Computed values

Ga2AsPS6Se2 (P1) by r²SCAN -> static permittivity 8.4
rock-salt magnesium selenide (Fm-3m) by LDA -> static permittivity 16.9
Ca4Po3Te (Pm-3m) by r2SCAN+D3(BJ)-ATM -> static permittivity 12.1
Ag3ZrF7 (Cm) by PBEsol -> static permittivity 13.3